At the r2SCAN meta-GGA level, the (001) surface plane of lithium nitride hydride (Li4NH) (I4_1/a) (4.9 Å slab) shows an electron affinity of 1.20 eV.